Computed values

bilayer of GaSe-type Ga2SeTe (Se-Ga-Ga-Te from the bottom) on SnSe2 in AbC BccB stacking, bottom-up stacking notation, uppercase anions, strained into a commensurate 1×1 cell by rev-vdW-DF2 (remark: not checked against measurements; rough, as the gap is nearly or fully closed; sensitive to the choice of valence shells) => energy relative to AbC AbbA stacking 13.11 meV per unit cell, interlayer spacing between the facing atomic planes 3.114 Å
a bilayer of GaSe-type Ga2SeTe (Te-Ga-Ga-Se from the bottom) on ZrSe2 midway between AbC AbbA and AbC BccB stacking, sites lettered from the bottom, anions in capitals, strained to a common lattice by HSE06-D3(BJ) on r2SCAN+rVV10 geometries (remark: not checked against measurements; sensitive to the layer spacing, which this method didn't relax) => energy relative to AbC AbbA stacking 38.49 meV per unit cell
bilayer of GaSe-type Ga2SSe (Se-Ga-Ga-S from the bottom) on ZrS2 midway between AbC AbbA and AbC BccB stacking, bottom-up stacking notation, uppercase anions, strained into a commensurate 1×1 cell by LDA (remark: not checked against measurements) => energy relative to AbC AbbA stacking 25.08 meV per unit cell, interlayer spacing between the facing atomic planes 3.052 Å, electrostatic potential step (vacuum above minus below) -60.4 mV
a bilayer of GaSe-type GaInS2 (S-Ga-In-S from the bottom) on PtSe2 in AbC CaaC stacking, sites lettered from the bottom, anions in capitals, strained to a common lattice by optB86b-vdW (remark: not checked against measurements; sensitive to the choice of valence shells) => energy relative to AbC AbbA stacking 88.99 meV per unit cell, interlayer spacing between the facing atomic planes 3.736 Å